We ran HSE12s on Ca2CuO3 (Immm) and found that its electronic DOS in a window of about ±0.4 eV centered on the Fermi energy is 0.099 states/eV per atom. When Ag3CuAl2 (P4mm) is calculated with HSEsol, the calculated E_gap is 0.00 eV.